Computed values

Formula  Symmetry  Method  Result
RbNaMoF6  P-31c  r²SCAN+U  nearest neighbours (Mo–F) 1.97 Å; nearest neighbours (Na–F) 2.31 Å; nearest neighbours (Rb–F) 2.81 Å
Pd5Ag  Cmmm  r²SCAN  electrons per atom (filled shells, Pd 4d) 9.3; band centre from the Fermi level (filled shells, Pd 4d) -2.33 eV; electrons per atom (filled shells, Ag 4d) 9.8; band centre from the Fermi level (filled shells, Ag 4d) -4.16 eV
C12H23Al2NO  P-1  r²SCAN+rVV10  formation energy -0.19 eV/atom
PbGa2I2Br2  C2/m  r²SCAN+rVV10  electrons per atom (filled shells, I 5p) 5.2; band centre from the valence band top (filled shells, I 5p) -1.67 eV; electrons per atom (filled shells, Br 4p) 5.3; band centre from the valence band top (filled shells, Br 4p) -2.47 eV
In5Al  I4/mcm  r²SCAN  nearest neighbours (In–Al) 3.01 Å
PdPtIn2  P4/mmm  r²SCAN  formation energy -0.52 eV/atom
Sn5As4S  I4/mmm  HSE  computed band gap 0.00 eV
Rb2Ag2ZrSe4  C222  r²SCAN+rVV10  field gradient Vzz (Rb) -1.42 ×10²¹ V/m²; field gradient's asymmetry (Rb) 0.90; quadrupole coupling size (Rb) 4.59 MHz; highest NQR line (Rb) 2.59 MHz; field gradient Vzz (Zr) -0.28 ×10²¹ V/m²; field gradient's asymmetry (Zr) 0.47
Pd8Pt2Ge  C2/m  r²SCAN  electrons per atom (filled shells, Pd 4d) 9.3; band centre from the Fermi level (filled shells, Pd 4d) -2.72 eV; electrons per atom (filled shells, Pt 5d) 9.0; band centre from the Fermi level (filled shells, Pt 5d) -2.93 eV; electrons per atom (filled shells, Ge 4s) 1.4; band centre from the Fermi level (filled shells, Ge 4s) -9.21 eV
Cd2P2O7  P-1  r²SCAN  elastic constant (C45) -9.3 GPa; elastic constant (C46) -0.5 GPa; elastic constant (C56) 1.1 GPa
Ca3La3Au4  Amm2  r²SCAN  elastic constant (C11) 68.4 GPa; elastic constant (C12) 49.6 GPa; elastic constant (C13) 40.7 GPa; elastic constant (C22) 71.0 GPa; elastic constant (C23) 40.1 GPa; elastic constant (C33) 67.4 GPa
Ti8VGa2  Immm  r²SCAN  field gradient Vzz (V) -7.58 ×10²¹ V/m²; field gradient's asymmetry (V) 0.37; quadrupole coupling size (V) 9.53 MHz; highest NQR line (V) 2.01 MHz; field gradient Vzz (Ga) 2.48 ×10²¹ V/m²; field gradient's asymmetry (Ga) 0.79